Computed values

formula; symmetry; case; method; remark; result
GaAl2As2P; I-4m2; -; PET-MAD-S 1.6 (machine-learned potential); -; lowest optical phonon at the zone centre (negative if imaginary) 88.11 cm⁻¹
barium iridium oxide (Ba2IrO4); I4/mmm; -0.5% [110] uniaxial strain; DFT-r2SCAN; -; lowest optical phonon at the zone centre (negative if imaginary) 95.04 cm⁻¹
BaRhAsO6; P312; -; DFT-r2SCAN; -; lowest optical phonon at the zone centre (negative if imaginary) 90.90 cm⁻¹
beryllium mercury sulfide (BeHgS2); R3m; -; PET-MAD-S 1.6 (machine-learned potential); -; "lowest optical phonon at the zone centre (negative if imaginary) 57.61 cm⁻¹; mean lattice thermal conductivity at 300 K 3.888 W/(m K); lattice thermal conductivity across the c axis at 300 K 4.060 W/(m K); lattice thermal conductivity along the c axis at 300 K 3.545 W/(m K); mean lattice thermal conductivity at 300 K with a single isotope of each element 3.911 W/(m K)"
magnesium chromium oxide (MgCrO2); P4/mmm; -; DFT-PBEsol; not the ground state; lowest optical phonon at the zone centre (negative if imaginary) 226.1 cm⁻¹
AlB6N4P3; R3m; (0001)-plane biaxial strain: +3%; DFT-PBEsol; -; lowest optical phonon at the zone centre (negative if imaginary) 100.4 cm⁻¹
Pb2CdS2Se; P-3m1; -; DFT-r2SCAN; -; lowest optical phonon at the zone centre (negative if imaginary) 47.37 cm⁻¹
indium lead chloride (In2PbCl6); R3; -; PET-MAD-S 1.6 (machine-learned potential); -; lowest optical phonon at the zone centre (negative if imaginary) 31.70 cm⁻¹
scandium tin telluride (ScSnTe); P4/nmm; at p = 4 GPa; DFT (LDA); -; lowest optical phonon at the zone centre (negative if imaginary) 49.93 cm⁻¹
ordered CsCd0.5Zn0.5F3; Fm-3m; -; PET-MAD-S 1.6 (machine-learned potential); -; lowest optical phonon at the zone centre (negative if imaginary) 84.64 cm⁻¹
ordered Cs0.5Na0.5HI2; I422; -; DFT-HSE06; -; lowest optical phonon at the zone centre (negative if imaginary) -72.80 cm⁻¹
Li3BrICl; Cc; (100)-plane biaxial strain: +1.5%; DFT-PBEsol; -; "lowest optical phonon at the zone centre (negative if imaginary) 35.31 cm⁻¹; mean electronic relative permittivity 2.942; long-wavelength refractive index (mean over directions) 1.715"
gold indium sulfide (AuInS2); P-4m2; -; DFT-r2SCAN; -; lowest optical phonon at the zone centre (negative if imaginary) -42.56 cm⁻¹
Hf-Cu-Al compound Hf2CuAl; Pmmm; -; BEEF-vdW; -; lowest optical phonon at the zone centre (negative if imaginary) 86.25 cm⁻¹
Sr2HgP2; I4/mmm; -; SOGGA; -; lowest optical phonon at the zone centre (negative if imaginary) 44.01 cm⁻¹
SrPtSb-type BaPtAs; -; -; PET-OMat-S (machine-learned potential); -; lowest optical phonon at the zone centre (negative if imaginary) 53.43 cm⁻¹